Calculated properties

At the PBEsol level, a neutral Br monovacancy in Cs2N3Br (space group P4/mbm) (supercell size: 24 atoms) shows a theoretical widest gap near the Fermi level of 2.988 eV and a theoretical gap between filled and empty levels of 0.045 eV. At the r2SCAN+D3(BJ)-ATM level, a neutral Sc monovacancy (4-fold site) in Sc4GeO8 (space group C2/m) (supercell size: 26 atoms) (remark: doubtful) shows a net spin moment of the cell of 1 μB and a largest spin moment on one atom of 0.817 μB. At the MACE-MPA-0 (machine-learned potential) level, neutral antisite Sn on the Bi sublattice in Au2Ag2SnBi (space group I4mm) (relative to the pure elements, supercell of 30 atoms) shows a defect formation energy of -0.19 eV. According to PBEsol, Mg2Pd4In3 (space group P-3m1) has a density of states within about 0.4 eV of the Fermi level of 0.374 states/eV per atom.